Q: What does HISS give for FeCo$_{7}$ in P$\bar{6}$m2?
A: The magnetic moment per atom is 1.97 μB per atom.

Q: What does optB86b-vdW give for Hf4Zr12AsP15 in I4/mmm?
A: The density of states within about 0.4 eV of the Fermi energy is 0.460 states/eV per atom.

Task: estimate the r²SCAN result for the (11$\bar{2}$0) surface plane of Co$_{2}$PdNi$_{4}$ in R3m (d$_{slab}$ = 5.0 Å).
Answer: magnetic moment per atom 1.03 μB per atom

Task: estimate the GGA-PBEsol result for substitutional Ru (Ru$_\text{Ge}$) in 2H-germanium (sublattice concentration 1/48).
Answer: energy of substitution 1.35 eV

Q: What does r2SCAN+D3(BJ)-ATM give for Te on the Al site (Te$_\text{Al}$) in chalcopyrite copper aluminum diselenide in I$\bar{4}$2d (sublattice concentration 1/8) (remark: doubtful)?
A: The total magnetization of the cell is 0.333 μ_B and the highest spin moment of any atom is 0.077 μ_B.

Task: estimate the LAK result for the (010) surface plane of ordered Si$_{0.5}$Ge$_{0.5}$ in P2$_{1}$/m (7.8 Å thick hydrogen-passivated film).
Answer: EA 3.01 eV

Q: What does r2SCAN+D3(BJ) give for Ca$_{2}$FeO$_{3}$Br in P4/nmm (remark: not the ground state)?
A: The density of states within about 0.4 eV of the Fermi energy is 0.140 states/eV per atom and the highest spin moment of any atom is 3.751 μ_B.

Task: estimate the r²SCAN result for P on the C site (P$_\text{C}$) (site 5 of 5) in Si$_{6}$C$_{5}$Ge in Pm (with 5% phosphorus).
Answer: a-axis lattice constant 5.673 Å, lattice parameter b 3.187 Å, c 7.976 Å, mean dopant–neighbour distance over the 4 closest atoms 2.219 Å and change in average atomic volume 2.368 %

Task: estimate the SevenNet-0 (machine-learned potential) result for a neutral Pt vacancy defect (Vac$_\text{Pt}$) (site 1 of 3) in La$_{2}$Pt$_{4}$AuSn$_{3}$ in P$\bar{4}$m2 (pure-element reservoirs, 30-atom supercell) (remark: doubtful: it relaxed to a cell whose proportions differ from the given one's by over 8%).
Answer: formation energy E$_{f}$ 0.63 eV

Task: estimate the HSE result for K4LiCuAsSb in Cm.
Answer: computed VBM–CBM gap 1.58 eV

Task: estimate the PBEsol+SOC result for DyCu2Si2 in I4/mmm, #139.
Answer: computed VBM–CBM gap 0.00 eV

Q: What does HSE give for neutral interstitial As (As$_\text{i}$) in Sc$_{4}$As$_{3}$S in Cmmm (32-site supercell)?
A: The density of states within about 0.4 eV of the Fermi energy is 0.194 states/eV per atom.